[RPBE] Ir2AgP2Cl (space group I4/mmm), (001) surface: DFT-RPBE adsorption energy E_ads of H = 0.21 eV
[RPBE] Ni3Rh2AgGa4Bi (space group Cmcm, #63), (0 1 0) face: DFT-RPBE adsorption energy E_ads of H = 0.73 eV